{"compound": "β-Si3N4(0001) with 6.0 OH and 6.0 NH per nm², carrying the product of O-H* + Ru(cymene)(chd) → O-Ru(cymene)(chd·H)*", "system": "reaction Ru(cymene)(chd·H)* + H2 → RuH(cymene)* + chd·H2, cell footprint 1.50 nm², gas pressure set to 10 Pa", "method": "transition-state theory on rev-vdW-DF2//r2SCAN+rVV10", "remark": "not checked against measurements; a lower path may exist; the saddle may be that of another motion; the slab has a lower form", "log10 of the net rate per site in s⁻¹ at 150 °C, ignoring competing reactions": -2.8, "log10 of the net rate per site in s⁻¹ at 250 °C, ignoring competing reactions": -1.3, "log10 of the net rate per site in s⁻¹ at 350 °C, ignoring competing reactions": -0.3, "log10 of the net rate per site in s⁻¹ at 450 °C, ignoring competing reactions": 0.5}
{"compound": "bare Ru(0001) slab", "system": "reaction [C5H14NSi]* + CoCp2 → C5H5* + [C5H14NSi]Co(C5H5)* (CoCp2 = bis(cyclopentadienyl)cobalt) at a full inhibitor layer of (dimethylamino)trimethylsilane (bound by SiMe3(NMe2) → SiC5H14N* + ½ H2; 1.9 per nm²), A = 1.57 nm² per cell", "method": "optB88-vdW//r2SCAN+rVV10", "remark": "not checked against measurements; from a constrained structure, not a true saddle; its electronic state is in doubt", "apparent activation energy relative to the separated reactants [eV]": 3.22, "transition-state energy relative to the adsorbed state [eV]": 3.97}
{"compound": "hydroxylated m-HfO2(-111) (2.3 terminal OH/nm², 2.3 bridging OH/nm²)", "system": "reaction MoO2Cl2 → MoO2Cl* + Cl* at a full inhibitor layer of butanethiol (bound by BuSH + OH* → C4H9S* + H2O; 3.8 per nm²), A = 1.31 nm² per cell", "method": "HSE06-D3(BJ)//r2SCAN+rVV10", "remark": "not checked against measurements; the top may be a constrained point on the way into the layer; the top of the way in, as none of the reaction's own was located", "apparent activation energy relative to the separated reactants [eV]": -0.52}
{"compound": "bare NiSi(010) surface, indexed in Pnma with b as the shortest axis", "system": "reaction C4H9S* → C4H9* + S* at a full inhibitor layer of butanethiol (bound by BuSH → C4H9S* + H*; 4.4 per nm²), A = 1.13 nm² per cell", "method": "transition-state theory on r2SCAN+rVV10", "remark": "this method missed its lab check on layers' densities and losses; a lower path may exist; the slab has a lower form; with estimated vibrations", "forward activation energy from the Arrhenius equation at 250 °C [eV]": 0.48, "log10 of the forward pre-exponential factor (in s⁻¹) at 250 °C": 13.5, "log10 k_fwd (k_fwd in s⁻¹) at 250 °C": 8.9, "log10 of the forward rate per site in s⁻¹ at 250 °C, ignoring the reverse reaction": 8.9}